Computed values

CoCr₂Se₄(001) surface (space group C2/m), film 5.4 angstroms in thickness by r²SCAN (remark: doubtful: the cells may differ in a second way, such as a distortion that only some of them made, so their differences needn't come from the stated change) => net spin moment 1.02 μ_B/atom
CoAuIn (space group P3m1) by vdW-DF-cx => net spin moment 0.29 μ_B/atom
MnSeTe (space group P3m1), sheet, 2 layers by rVV10 => net spin moment 0.99 μ_B/atom
Fe₂Pt₂Pd₅ (space group C2/m) by GGA-PBEsol => net spin moment 0.91 μ_B/atom
U₂SbAsSe₂ (space group P2₁/m) by MS-B86bl => net spin moment 0.84 μ_B/atom
HfVSe3Te (space group Pm) by rev-vdW-DF2 (remark: doubtful: the cell isn't fully relaxed) => net spin moment 0.20 μ_B/atom
K₂VBr₆ (space group C2/m) by r2SCAN+D3(BJ)-ATM => net spin moment 0.11 μ_B/atom
TaFeB₄(11-20) surface (space group P6/mmm), film 6.2 angstroms in thickness by r²SCAN => net spin moment 0.35 μ_B/atom
MnFe2Ni3 (space group P4/nmm), (100) surface, 10.4 Å film by r²SCAN => net spin moment 2.03 μ_B/atom
TaNbVO₆ (space group Cm) by Hartree-Fock => net spin moment 0.33 μ_B/atom
TaNbVWTe₈ (space group Cm) by r²SCAN => net spin moment 0.16 μ_B/atom
CrCoP(001) surface (space group Pnma), film 13.1 angstroms in thickness by vdW-DF-C09 => net spin moment 0.54 μ_B/atom
TiW2Mn (space group F-43m), (110) surface, 8.6 Å film by rMS-RPBEl => net spin moment 0.28 μ_B/atom
CrMnIrSi (space group F-43m) by HSE06 (remark: doubtful) => net spin moment 0.50 μ_B/atom
MgCrF₆(11-20) surface (space group P312), film 7.2 angstroms in thickness by GGA-PBEsol => net spin moment 0.25 μ_B/atom
PdCuBr₆ (space group C2/m), two-dimensional crystal, 2L by HSE12 => net spin moment 0.12 μ_B/atom